{"formula": "α-Al2O3 (0001) (hydroxylated, bridging OH: 15.3 nm⁻²)", "case": "C atom (in a molecule with no bond to the surface; bonded to 3 H and N; one of 4 alike) of intact adsorbed SiMe2(NMe2)2, surface coverage 0.73 nm⁻²", "xc": "PBEsol ΔSCF on r²SCAN+rVV10 geometries", "remark": "its lab check passed, but had no case like this", "core-level C 1s binding energy (from the vacuum level of the adsorbate-free surface, calibrated to one measured line) [eV]": 290.20}